{"formula": "Ti₃Ni₂Ga₃", "sg": "P-62m", "xc": "MACE-MPA-0 (machine-learned potential)", "remark": "without LO-TO splitting", "highest Γ-point phonon frequency [1/cm]": 235}